Q: What does r²SCAN give for the calcium germanide CaGe [Pnma]?
A: The cell volume per atom is 24.5 A^3/atom.

Q: What does r²SCAN+rVV10 give for monoclinic Hg2CdTeSeS [Cc]?
A: The cell volume per atom is 29.4 A^3/atom.